Within HSE06 on r2SCAN geometries, an O atom (bonded to 2 Ga and 1 Zn; 2.62 Å from the defect) at an O vacancy holding one H (charge -1; as H on metal; the missing O was bonded to 2 Ga and 1 Zn; nearest metals Zn at 1.2 Å, Ga at 1.8 Å, Ga at 2.2 Å, Zn at 3.1 Å and Zn at 3.6 Å) in amorphous In-Ga-Zn oxide (In:Ga:Zn = 1:3:2) (remark: such values missed their lab check; a learned potential made the glass; metals trap two of the electrons, and in HSE06 such forms are almost never as stable as charge +1; includes a lasting rearrangement of the glass) is found to have a ¹⁷O quadrupolar coupling constant C_Q of 3.23 MHz.